am-InGaZnO4, O atom (bonded to 2 In, 1 Ga and 1 Zn; 4.00 Å from the defect) at interstitial H (charge -1; as H on metal; nearest metals Zn at 1.7 Å, In at 1.8 Å, Ga at 2.9 Å, Zn at 3.0 Å and In at 3.2 Å); LAK on r²SCAN geometries (remark: such values missed their lab check; a learned potential made the glass; usually not the lowest form at this charge; includes a lasting rearrangement of the glass); quadrupole coupling C_Q of ¹⁷O 1.29 MHz
Mn_Al at the Σ5 (310)[001] STGB of CsCl-type IrAl, segregation site: most compressed Al, boundary area per solute atom = 0.85 nm²; r2SCAN meta-GGA (remark: not checked against measurements); segregation energy from a substitutional site in bulk IrAl (negative if bound) 0.49 eV
the third transition state in the aqueous cleavage of the Si-N bond of Si(OSiH3)2(OH)-NHSiH3 (a cluster model of silicon oxynitride) by water, 3 further explicit waters, in pure water, associative path; at this point: H transfer; ωB97M-V/SMD//B3LYP-D4; Si-N Wiberg bond order (bond to the leaving group) 0.61; intrinsic atomic orbital charge on the central Si 1.82 e; intrinsic atomic orbital charge on the leaving N -1.09 e
the gas-phase dissociative ionization e⁻ + GeCl3(StBu) → GeCl2(StBu) + Cl⁺ + 2 e⁻; PBE0-D3(BJ)//ωB97X-D3(BJ) (remark: not checked against measurements); thermochemical threshold energy at 0 K 16.68 eV
S substituting for Si at the coincidence interface of Si-terminated NiSi2(111) with Ti-terminated TiN(111), one solute atom per 0.88 nm², with TiN strained -2.8% and -2.8% to fit a 7:12 surface-cell match at 10.9° rotation; RPBE (remark: not checked against measurements; an idealized interface, with no sites tried inside the TiN); segregation energy from a substitutional site in bulk NiSi2 (negative if bound) (most stable site) -1.26 eV
cleavage of the Ge–Si bond by HF in water for the GeH2(SiH3)-SiH3 cluster model of SiGe, explicit solvation by 3 extra waters, 1 molar etchant, direct channel, not via an adduct; DLPNO-CCSD(T)/CBS//B3LYP-D4 plus ωB97M-V/SMD solvation (remark: this method missed its lab check; the change with temperature is unreliable; ωB97M-V's barriers for Ge and SiGe are far above those from measured etch rates); log10 of the Eyring rate per bond in s⁻¹ (80 °C, 1 mol/L of etchant) -16.8
tetragonal germanium dioxide, N_O center, most stable geometry for each charge state; DD-r²SCAN (remark: not checked against measurements); transition level above valence band (0/-1) 3.03 eV; pressure coefficient of the transition level's height above the valence band (0/-1) 4 meV/GPa; pressure coefficient of the transition level's depth below the conduction band (0/-1) 48 meV/GPa
Rh self-diffusion along the coincidence interface of Rh(111) with O-terminated α-quartz SiO2(0001), matched at 13:4 surface cells, rotated by 13.9°, SiO2 strained by -1.5% and -1.5%; r2SCAN meta-GGA (remark: this method missed its lab check; an idealized interface); migration barrier of the Rh vacancy (along [-101]) 1.78 eV; migration barrier of the Rh vacancy (along [1-21]) 1.78 eV
AlN(0001) surface terminated by NH2 on three quarters of the top Al and by NH3 on the remaining quarter, reaction N-H* + Ru(cymene)(chd) → N-Ru(cymene)(chd·H)* (Ru(cymene)(chd) = (1,3-cyclohexadiene)(p-cymene)ruthenium), supercell area 1.00 nm², p_gas = 10 Pa; transition-state theory on rev-vdW-DF2//r²SCAN+rVV10 (remark: this method missed its lab check on sticking probabilities; a higher saddle may lie on the way; a lower path may exist; crowded by its periodic images; includes a surface proton's move; the polar slab has an unscreened field); log10 of the reverse rate constant in s⁻¹ (250 °C) 6.3
tetragonal P42/nmc HfO2 with Ba substituting 3.12% of the cation sites and charge-compensating vacancies on 1.56% of the O sites, polar-phase (111) in-plane lattice, ε_∥ = -3%, this phase in its lowest-energy epitaxial orientation, single quasirandom Hf31BaO63 supercell; r²SCAN+rVV10 (remark: the tetragonal cell is distorted, and is tetragonal only on average); mean Bader charge of Ba 1.53 e; mean Bader charge of Hf 2.73 e; mean Bader charge of O -1.36 e
β-ZrF4(100), reaction Zr(CH3)4* → Zr vacancy + Zr(CH3)4(g) at a top Zr atom (originally bonded to 6 F), 1.54 nm² cell; rev-vdW-DF2//r²SCAN+rVV10 (remark: not checked against measurements); desorption energy of the etch product 1.44 eV
Mo monomer on Ru(0001) with a quarter of the first-layer atoms replaced by Sb; transition-state theory on RPBE with PBEsol's prefactor (remark: not checked against measurements; the added element's arrangement is assumed; the prefactor is assumed, and may be tenfold off); rate per path of exchange with a surface atom (25 °C) 0.0017 s⁻¹; rate per path of exchange with a surface atom (100 °C) 2.0 s⁻¹; rate per path of exchange with a surface atom (250 °C) 6200 s⁻¹; rate per path of exchange with a surface atom (400 °C) 540000 s⁻¹
V_O defect in amorphous In-Ga-Zn oxide, In/Ga/Zn = 2/3/1, E_F at CBM, ½O2 as reference state, 174-atom structure no. 8; r2SCAN meta-GGA (remark: a learned potential made the glass; not checked against measurements; corrected for the glass's own relaxation); formation energy at the most stable site (charge +2) 2.03 eV
single Fe atom on free-standing ML 1H-MoS2 with an in-plane S divacancy, both vacancies in the top face at adjacent sites, initial adsorption site, atom arriving from below; r²SCAN+rVV10 (remark: this method missed its lab check); height above the sheet's mid-plane -2.63 Å
H on O's site in a stack of monoclinic ZrO2(010) between TiN(001) electrodes, 1.8 Å from the electrode's outer plane at interface 1, at a site bonded to 1 Ti + 2 Zr, 9.2×10¹³ per cm²; HSE06 hybrid DFT (remark: one site in one model); number of Bader electrons that the electrode gains from the defect 0.30; Bader charge of the H atom -0.66 e
reaction Ti(CH3CH(CH3)O)4(g) + 3/2 [Al(N(CH3)2)3]2(g) → Al3Ti(s) + 4 CH3C(CH3)O(g) + 9 CH3NCH2(g) + 13/2 H2(g); ωB97M(2) with measured sublimation enthalpies and rev-vdW-DF2's formation energy of the solid (remark: the same calculation in ωB97M-V missed its lab check); reaction enthalpy at 298 K 20.57 eV
atomic B on the stepped Mo(321) surface, 1.8 B atoms/nm², most stable site; rev-vdW-DF2; height of B above the clean surface's top atoms 0.20 Å; distance from B to the nearest Mo 2.17 Å; Bader charge of B -0.70 e
cubic SiC (silicon carbide) (#216), Shockley partial of 30° character, Burgers vector 1/6⟨112⟩, line along ⟨110⟩, glide plane (111), core structure: glide set, with its core atoms paired along the line, dipole array with cores 15 Å apart; dielectric-dependent r²SCAN hybrid on r²SCAN geometries (remark: not checked against measurements); line energy (core, elastic and stacking fault parts, mean of the C and Si cores) 0.991 eV/Å
amorphous In-Ga-Zn oxide (In:Ga:Zn = 3:1:2), O atom (bonded to 3 In and 1 Zn; 3.83 Å from the defect) at an O vacancy (charge +2; the missing O was bonded to 2 In and 1 Ga; nearest metals In at 2.3 Å, In at 2.4 Å, Ga at 2.6 Å, Zn at 3.4 Å and Ga at 3.5 Å); r2SCAN meta-GGA (remark: not checked against measurements; a learned potential made the glass; without the cell's charged background, about 0.2 eV higher per unit of positive charge; with the core hole its sign may differ); initial-state O 1s binding-energy shift (relative to its element's mean in the defect-free film) 0.43 eV; initial-state O 1s binding-energy shift (relative to the same atom without the defect) 0.06 eV
aqueous [MoF(OH)4(H2O)]⁻, distorted octahedral, triplet; B3LYP-D4/C-PCM with no outer waters; highest harmonic wavenumber 3831 cm-1
a-Al2O3 with a surface OH coverage of 7.2 per nm², bis(cyclopentadienyl)ruthenium adsorbed, 1.11 nm² of surface per supercell; transition-state theory on optB88-vdW//r²SCAN+rVV10 (remark: not checked against measurements; one patch of a glass that a learned potential made; the slab has a lower form); Arrhenius activation energy of molecular desorption (250 °C) 0.91 eV; log10 of the rate constant of molecular desorption in s⁻¹ (150 °C) 5.5; log10 of the rate constant of molecular desorption in s⁻¹ (250 °C) 7.6; log10 of the rate constant of molecular desorption in s⁻¹ (350 °C) 9.0; log10 of the rate constant of molecular desorption in s⁻¹ (450 °C) 10.0
wet-chemical Ge-H bond oxidation by aqueous H2O2 in a GeH(SiH3)F-H cluster representing SiGe, 3 further explicit waters, etchant at 1 mol/L, a second alternative to the lowest path found, multistep oxidation; LC-ωPBE-D3(BJ)/SMD//B3LYP-D4 (remark: this method missed its lab check; rough, as a constrained structure stands in for a saddle; a closed shell was kept, though an open one is lower; ωB97M-V's barriers for Ge and SiGe are far above those from measured etch rates); Gibbs energy barrier at 25 °C (largest rise from the reactants or any minimum reached first) 204.1 kJ/mol
2H-WSe2 (P63/mmc), interstitial Zn; r²SCAN+rVV10 with HSE06 band edges (remark: a lower state may be missing); transition level above valence band (+2/+1) 0.47 eV; transition level below conduction band (+2/+1) 1.03 eV; transition level above valence band (+1/0) 0.81 eV; transition level below conduction band (+1/0) 0.70 eV
cubic Cu (copper) (#225), N atom adsorption on the (111) surface, N in an hcp hollow at the {100}-microfaceted (A) step of unreconstructed (557), coordinated to 2 terrace Cu and 1 Cu at the base of the step, terrace width 12.4 Å, N spacing 7.6 Å along the step; DFT (PBEsol) (remark: not checked against measurements; on a coarse k-mesh; may be a saddle); energy above its best site at the step 0.77 eV